DFT results

We ran r2SCAN on rhombohedral Y3ZrAl8 (space group R3m, rhombohedral) and found that its partial DOS of Y 4d states at EF per eV and Y atom is 0.63, its partial DOS of Zr 4d states at EF per eV and Zr atom is 0.90 and its partial DOS of Al 3p states at EF per eV and Al atom is 0.14.

When rhombohedral Y8Sn3GeTe4 (space group R-3m, rhombohedral) is calculated with r²SCAN+rVV10, the partial DOS of Te 5p states at EF per eV and Te atom is 0.058.

When monoclinic Sc4SbAsTe2 (space group P2/m, monoclinic) is calculated with r2SCAN, the partial DOS of Te 5p states at EF per eV and Te atom is 0.079.

We ran r2SCAN on La4Co2Pd (space group I-42d) and found that its partial DOS of La 5d states at EF per eV and La atom is 0.30, its partial DOS of La 4f states at EF per eV and La atom is 0.036, its partial DOS of Co 3d states at EF per eV and Co atom is 0.17 and its partial DOS of Pd 4d states at EF per eV and Pd atom is 0.048.

When tetragonal La2Ni4PdGe3 (space group P-4m2, tetragonal) is calculated with r2SCAN, the partial DOS of La 5d states at EF per eV and La atom is 0.66, the partial DOS of La 4f states at EF per eV and La atom is 0.089, the partial DOS of Ni 3d states at EF per eV and Ni atom is 0.75, the partial DOS of Pd 4d states at EF per eV and Pd atom is 0.44, the partial DOS of Ge 4s states at EF per eV and Ge atom is 0.044 and the partial DOS of Ge 4p states at EF per eV and Ge atom is 0.57.

We ran r2SCAN on trigonal Pa2H2SeS (space group P-3m1, trigonal) and found that its partial DOS of Pa 6d states at EF per eV and Pa atom is 0.34, its partial DOS of Pa 5f states at EF per eV and Pa atom is 1.47, its partial DOS of H 1s states at EF per eV and H atom is 0.005, its partial DOS of Se 4p states at EF per eV and Se atom is 0.052 and its partial DOS of S 3p states at EF per eV and S atom is 0.026.

We ran r2SCAN on Hf6ZnGa2 (space group P-62m) and found that its partial DOS of Hf 5d states at EF per eV and Hf atom is 0.94, its partial DOS of Zn 3d states at EF per eV and Zn atom is 0.031, its partial DOS of Ga 4s states at EF per eV and Ga atom is 0.017 and its partial DOS of Ga 4p states at EF per eV and Ga atom is 0.23.

We ran r2SCAN on Sc6CuSn2 (space group P-62m) and found that its partial DOS of Sc 3d states at EF per eV and Sc atom is 0.77, its partial DOS of Cu 3d states at EF per eV and Cu atom is 0.072, its partial DOS of Sn 5s states at EF per eV and Sn atom is 0.005 and its partial DOS of Sn 5p states at EF per eV and Sn atom is 0.26.